Calculated properties

Crystal  Space group  System  Functional  Total spin moment ms of the cell [μB]  Largest local magnetic moment (spin contribution) [μB]
ScBi2AlO6 (scandium bismuth aluminum oxide)  R3  neutral Bi vacancy (site 2 of 2), calculated in a cell of 30 atoms  GGA-PBEsol  1  0.144